Simulation summary

Q: What does PBEsol ΔSCF on r2SCAN+rVV10 geometries give for a surface Hf atom (bonded to 6 O, and to N of the adsorbate; 1.6 Å below the adsorbate-free surface's top heavy atom) beside intact adsorbed imidazole on hydroxylated m-HfO2(-111) slab with 2.3 singly coordinated and 2.3 bridge-bonded OH groups per nm² of surface (at a coverage of 0.76/nm²) (remark: its lab check passed, but had no case like this; its calibration, in a metal, may not carry over; less sure for a transition metal in a compound)?
A: The Hf 4f7/2 XPS binding energy referred to the vacuum level of the surface before adsorption and calibrated to a single measured peak is 21.14 eV.